DFT results

Task: estimate the transition-state theory on r2SCAN+rVV10 result for the reaction O-H* + Hf(NMe2)4 → O-Hf(NMe2)3* + HNMe2 (Hf(NMe2)4 = tetrakis(dimethylamido)hafnium) at a full inhibitor layer of FC6H4NH2 (bound by FC6H4NH2 + OH* → C6H5NF* + H2O; 3.3 per nm²), less one molecule per cell, on non-crystalline HfO2 with 6.7 surface OH groups per square nanometer (1.19 nm² cell, gas at 10 Pa) (remark: not checked against measurements; one patch of a glass that a learned potential made; with estimated vibrations).
Answer: log10 of the site-normalised net rate (s⁻¹) at 150 °C, parallel reactions not considered -0.2, log10 of the site-normalised net rate (s⁻¹) at 250 °C, parallel reactions not considered -1.4 and log10 of the site-normalised net rate (s⁻¹) at 350 °C, parallel reactions not considered -2.1